With r²SCAN, we obtain for O interstitial defect in the vicinity of the monoclinic HfO2(001)/a-SiO2 interface (5.1 Å into the monoclinic HfO2 from interface 2, bonded to 3 Hf + 1 O at charge +2, bonded to 3 Hf at charge -2) (remark: one site in one model; the defect moves or rebonds away from this site; not converged with the cell's size; the same calculation in HSE06 missed its lab check) a CTL (+2/0) relative to the m-HfO2 VBM of 0.23 eV.
Calculations on an O atom (bonded to 2 In and 2 Zn at 1.95 to 2.16 Å) in amorphous In-Ga-Zn-O (In:Ga:Zn = 5:1:6) (defect-free, melt-quenched sample 6) with LAK on r2SCAN geometries (remark: such values missed their lab check; a learned potential made the glass) yield an electric quadrupole coupling constant C_Q of the O-17 nucleus of 1.72 MHz.
Calculations on an oxygen substitutional on arsenic paired with interstitial hydrogen (O(As)–H(i)) in gallium arsenide GaAs (overall spin moment 1 μB when the defect charge is +1, 0 μB when it is 0, metastable arrangement when it is 0) with DD-r2SCAN (remark: one charge is never the lowest (negative U); it has rearranged away from the named sites; one vibration describes it poorly; such values missed their lab check) yield an effective harmonic phonon energy of the q = +1 potential energy curve in the +1/0 configuration coordinate diagram of 13 meV, a Huang–Rhys factor on the q = 0 potential energy surface, starting from the q = +1 structure of 42, an effective harmonic phonon energy of the q = 0 potential energy curve in the +1/0 configuration coordinate diagram of 13 meV and an emission bandwidth at 0 K for electron capture by a center of charge +1 of 0.10 eV.
Calculations on the reaction WO2Cl2* → WO2Cl* + Cl* on Si-terminated tetragonal WSi2(112) precovered with 12.1 O per nm² (1.24 nm² cell) with harmonic transition-state theory on optB88-vdW//rev-vdW-DF2 (remark: the same calculation in rev-vdW-DF2 missed its lab check on clean surfaces' barriers; the saddle has no imaginary mode on a rigid slab; the surface itself rearranges; the layer rearranges into a higher form than its reference, and a lower one may exist; may include a further rebuilding of the surface; may be too fast, as any rise to the separated fragments isn't counted) yield a decadic logarithm of the reactive sticking coefficient at 300 °C in the absence of blocking by the layer of -6.5.
With rev-vdW-DF2, we obtain for an adlayer of iPr-dad on Ni/Si-terminated NiSi(111) (1.54 nm² cell, iPr-dad: 1,4-diisopropyl-1,4-diazabutadiene) (remark: a lone adsorbate has a lower form) a work function Φ at 0.6 nm⁻² of 3.88 eV and a mean net charge per adsorbate from Bader analysis, coverage 0.6 per nm² of -1.45 e.
With r2SCAN ΔSCF on r2SCAN+rVV10 geometries, we obtain for a surface Si atom (bonded to Si and 2 Ge, and to Ga of the adsorbate; level with the adsorbate-free surface's top heavy atom) beside the adsorbed product of the step Si-H* + GaMe3 → Si-GaMe2* + CH4 on Si0.5Ge0.5(100)-(2×1), with one H on each dimer atom (coverage 0.82 per nm²) (remark: its lab check passed, but had no case like this; one random arrangement of the alloy; the product may have lower forms) a binding energy E_b of the silicon 2p3/2 level with respect to the vacuum level of the surface without adsorbates (calibrated to one measured line) of 103.76 eV, a Si 2p3/2 relative binding energy (substrate line set to zero) of -0.19 eV, an initial-state contribution to the substrate-referenced silicon 2p3/2 binding-energy shift of -0.25 eV and a Si 2p3/2 XPS shift due to final-state effects, measured from the substrate's own peak of 0.06 eV.
Calculations on a substitutional carbon dopant paired with a substitutional phosphorus dopant (C(Ge)–P(Ge)) in Ge (total spin moment of 0 μB in the +1 charge state and 1 μB in the 0 charge state) with HISS (remark: the pair isn't bound at some charges; this method missed its lab check) yield a charge-state transition level (+1/0) referenced to the VBM of 0.42 eV and a charge-state transition level (+1/0) under the CBM of 0.64 eV.
With RPBE, we obtain for a single Fe adatom on Au(100) (remark: the same calculation in r2SCAN+rVV10 missed its lab check on barriers) an adatom migration barrier for hopping in the most favorable direction of 0.993 eV and a barrier for replacement of a surface-layer atom by the adatom (exchange process) of 0.121 eV.
Calculations on a C atom (in C2H5Ga; bonded to 3 H and C) of reacted GaEt3 (split into C2H5Ga (on Ir) and 2 × C2H5 (on Ir)) on bare Ir(111) slab (at a coverage of 0.98/nm²) with r2SCAN ΔSCF on r2SCAN+rVV10 geometries (remark: not checked against measurements; other products may be lower; a charge-transfer final state, so the main line may lie higher) yield a C 1s CLS (reference: C bonded to 3 H and C in gas-phase Et3Ga, work function φ of the adsorbate-free surface added) of -0.30 eV and a final-state (screening) part of the C 1s shift (relative to C bonded to 3 H and C in gaseous GaEt3, after adding the adsorbate-free surface's work function) of -1.66 eV.
Calculations on Cu diffusion along the Σ13 (510)[001] symmetric tilt grain boundary in fcc Al with GGA-PBEsol (remark: the same calculation in r2SCAN missed its lab check; may depend on the cell's width) yield a total activation energy for diffusion along [1-50] of 1.47 eV, an activation energy in the easiest direction minus the bulk value of -0.92 eV and an E_a,gb(min) − E_a,bulk + ΔE_seg of -1.50 eV.
With RPBE ΔSCF on r2SCAN+rVV10 geometries, we obtain for an Al atom (bonded to 3 H and N, and to 3 Cu of the surface) of intact adsorbed AlH3(NMe3) on bare Cu(111) slab (at a coverage of 1.14/nm²) (remark: its lab check passed, but had no case like this; its calibration, in a metal, may not carry over; at best metastable, as a reacted form is lower) an Al 2p3/2 BE (vs. E_F, one-point calibration to experiment) of 73.33 eV.
Calculations on a Ga atom (bonded to 4 O at 1.81 to 1.87 Å) (the highest in coupling of 3 such) in amorphous Ga-Zn-O with Ga:Zn = 1:1 (defect-free, melt-quenched sample 8) with r2SCAN with semicore states (remark: such values missed their lab check; a learned potential made the glass) yield a NQCC C_Q for Ga-71 of 15.7 MHz.
Calculations on interstitial Ga near the a-Al2O3/a-InGaZn4O7 interface (0.2 Å from interface 1 on the a-Al2O3 side, q = +3: 4 O neighbours, q = +1: 3 O + 2 Zn neighbours) with r²SCAN (remark: one site in one model; includes a wider rearrangement of the stack; the defect moves or rebonds away from this site; not converged with the cell's size; its depth differs with its charge; the same calculation in HSE06 missed its lab check) yield an effective correlation energy U (negative for negative-U behavior), charge state +2 of -1.16 eV.
Calculations on the band of the C-C stretch of CH3 bonded to C (mixed with the symmetric N-C stretch of CH2 bonded to C and N; rock of CH3 bonded to C; the higher in wavenumber of 2 such; 5 modes per cell) at the reacting site after the step O-H* + Hf(NEt2)4 → O-Hf(NEt2)3* + HNEt2 on α-cristobalite SiO2(101) with 4.9 single silanols per nm² (1.6 nm² cell) with GGA-PBEsol (remark: such values missed their lab check in r2SCAN+rVV10; the product may have lower forms) yield an intensity-weighted centroid of the harmonic frequencies of 1025 cm-1.
Calculations on a shorted capacitor of tetragonal (P4mm) KNbO3 (001) between SrO-ended SrMoO3(001) electrodes (17 cation planes thick, ending in NbO2, cubic perovskite SrMoO3 strained to fit the film, started as one domain, polarity named as it started, planes counted from the interface that the polarization points away from) with r2SCAN+rVV10 (remark: not checked against measurements; the film split into two opposed domains, so its polarization and field are only means) yield an out-of-plane polar cation–anion displacement in cation layer 13 of -0.08 Å, an out-of-plane polar cation–anion displacement in cation layer 14 of -0.07 Å, an out-of-plane polar cation–anion displacement in cation layer 15 of -0.13 Å, an out-of-plane polar cation–anion displacement in cation layer 16 of -0.12 Å and an out-of-plane polar cation–anion displacement in cation layer 17 of -0.19 Å.
Calculations on a germanium substitutional on yttrium paired with a native oxygen interstitial (Ge(Y)–O(i)) in cubic Y2O3 in Ia-3, #206 (charge 0, spin 1/2, on the Y site with 6 O at a mean 2.28 Å, about C1 symmetry, nucleus: O with 4 Y at 2.24 to 2.38 Å and 1 O at 2.56 Å, 2.56 Å from the atom with the most spin) with HSE (remark: this charge is never the stable one) yield a spin-up minus spin-down p occupation in the atom's PAW sphere of 0.037 electrons.